First-principles data

* InGaZnO4 (R3m) containing 1.4×10²¹ cm⁻³ of La_Zn defects (11.1% of Zn sites), crystal with Ga and Zn in separate layers, periodic array of neutral dopants, at the undoped r2SCAN lattice, no spin-orbit coupling: HSE06 on r2SCAN geometries (remark: not checked against measurements) Fermi level position above the CBM (pristine host, same electron density, compensating jellium) 1.374 eV